When a hydrogen atom occupying an oxygen lattice site (H$_\text{O}$) in LiNbO3-type LiTaO$_3$ is calculated with DD-RSH-CAM (remark: this method missed its lab check on levels), the E$_{ZPL}$ (hole capture, initial charge 0) is 5.72 eV, the E$_{rel}$ (h⁺ capture at q = 0) is 1.11 eV, the mean phonon energy E$_{ph}$ for capture of a hole by the 0 charge state is 93 meV, the lower bound on the Huang–Rhys factor S for hole capture in charge state 0 is 12.0, the classical activation barrier to radiationless hole capture at a centre of charge 0 is 4.77 eV and the peak emission energy E$_{em}$ for hole capture at charge 0 (if radiative) is 4.61 eV. When an O atom (bonded to 3 In; 3.47 Å from the defect) at interstitial H (charge +1; as a hydroxyl; nearest metals In at 2.4 Å, In at 2.8 Å, In at 2.8 Å, In at 2.9 Å and Ga at 3.0 Å) in amorphous In-Ga-Zn-O (In:Ga:Zn = 4:1:1) is calculated with LAK on r2SCAN geometries (remark: such values missed their lab check; a learned potential made the glass), the C_Q(¹⁷O) is 3.36 MHz. When a manganese atom occupying a silicon lattice site (Mn$_\text{Si}$) in β-Si$_3$N$_4$ (global-minimum configuration found for each charge state) is calculated with DFT-HSE06 (remark: the supercell may bias an open shell's anisotropy; not checked against measurements), the hydrostatic strain-induced shift in formation energy for charge state q = 0 at ΔV/V = -1.5% is 103 meV, the hydrostatic strain-induced shift in formation energy for charge state q = 0 at ΔV/V = +1.5% is -103 meV, the change in defect formation energy at -2% biaxial strain in the (001) plane for charge state 0 is 9 meV, the E$_{form}$(ε = -1%) − E$_{form}$(ε = 0), uniaxial σ ∥ [100], q = 0, lowest-energy orientation is -3 meV and the E$_{form}$(ε = +1%) − E$_{form}$(ε = 0), uniaxial σ ∥ [100], q = 0, lowest-energy orientation is -20 meV. When a chromium atom occupying a nickel lattice site (Cr$_\text{Ni}$) in NiAl (space group Pm-3m, No. 221) is calculated with RPBE (remark: not checked against measurements), the relative formation energy of Cr (most stable site = 0) under extreme Ni-rich conditions, at which a native defect forms at no energy cost is 1.08 eV, the relative formation energy of Cr (most stable site = 0) under extreme Al-rich conditions, at which a native defect forms at no energy cost is 0.00 eV and the E$_f$ − E$_f$,min for Cr sites at mid-range chemical potentials is 0.17 eV. We ran rev-vdW-DF2 on a vacancy of S beside a vacancy of S in the same plane in free-standing monolayer SnS (puckered) (remark: the same atoms are lower as another defect; one charge is never the lowest in HSE06 (negative U); such values missed their lab check) and found that its (1+/0) CTL above the VBM is 0.51 eV, its (1+/0) CTL below the CBM is 1.00 eV and its ε(+1/0) − E$_{vac}$ is -4.28 eV. When the 12 O atoms (those within 4 Å of the defect) at an O vacancy holding one H (charge +1; as H on metal; the missing O was bonded to 1 In, 1 Ga and 2 Zn; nearest metals Ga at 1.9 Å, In at 2.2 Å, Zn at 2.3 Å, Zn at 2.5 Å and Zn at 3.6 Å) in amorphous InGaZnO$_4$ generated with a cooling rate of 270 K/ps is calculated with DFT-r2SCAN (remark: not checked against measurements; a learned potential made the glass; includes a lasting rearrangement of the glass; without the cell's charged background, about 0.2 eV higher per unit of positive charge), the site-averaged initial-state O 1s CLBE shift relative to the same sites without the defect is 0.05 eV. When W in place of one Sc atom 2.6 Å below the Sc-terminated ScSi(010) surface (axes c < a < b) is calculated with RPBE on rescaled rev-vdW-DF2 geometries (remark: the same calculation in rev-vdW-DF2 missed its lab check on pure metals; run without spin, though it may be magnetic), the substitution energy of W for Sc relative to bulk W and bulk Sc is 2.17 eV. When the reaction MoH2Cp2* → MoHCp2* + H* on Si-terminated tetragonal MoSi2(112) precovered with 15.7 Si per nm² (surface cell area 1.65 nm²) is calculated with optB88-vdW//rev-vdW-DF2 (remark: the same calculation in rev-vdW-DF2 missed its lab check on clean surfaces' barriers; the barrier may be far too high, as the path may not begin at the reactant's lowest pose; the search may have missed a lower arrangement of the layer; the layer is metastable; the clean surface was searched harder than the layer; the clean surface's value is doubtful), the coverage-induced shift of the transition-state energy from its clean-surface value, both relative to the gas phase is 0.28 eV. We ran LC-ωPBE-D3(BJ)/SMD//B3LYP-D4 with no outer waters on the aqueous conversion of [Si(H2SiO4)(H3SiO4)(OH)2]⁻ (tetrahedral, singlet, ligand bound by 2 O, protonated at O ×5) to [Si(H3SiO4)2(OH)3]⁻ (trigonal bipyramidal, singlet, ligand bound by 2 O, protonated at O ×6) (balanced by liquid water; ligand, in any protonation state: silicate) (remark: not checked against measurements) and found that its standard Gibbs free energy change at 25 °C is 36.5 kJ/mol. We ran optB88-vdW//rev-vdW-DF2 on atomic Si adsorbed on Si-terminated CoSi2(111) (remark: the same calculation in rev-vdW-DF2 missed its lab check) and found that its formation energy relative to SiH$_4$(g) and H$_2$(g) is -0.08 eV. We ran ωB97X-D3(BJ) on gaseous InMe(OH2) (name: aqua(methyl)indium) and found that its zero-point energy E$_{ZP}$ is 1.571 eV, its lowest harmonic vibrational frequency is 116 cm⁻¹ and its max. harmonic vib. freq. is 3940 cm⁻¹. When an In atom (bonded to 6 O and 1 H; to 7 O without the defect; 2.03 Å from the defect) at interstitial H (charge -1; as H on metal; nearest metals In at 1.9 Å, In at 2.0 Å, In at 2.8 Å, In at 2.8 Å and In at 3.3 Å) in amorphous form of In$_2$O$_3$ is calculated with DFT-r2SCAN (remark: not checked against measurements; a learned potential made the glass; usually not the lowest form at this charge; without the cell's charged background, about 0.2 eV higher per unit of positive charge; with the core hole its sign may differ), the initial-state indium 1s core-electron binding energy minus its mean value in the film without defects is 0.18 eV and the initial-state contribution to the In 1s binding energy shift, referenced to the same atom with no defect present is -0.01 eV.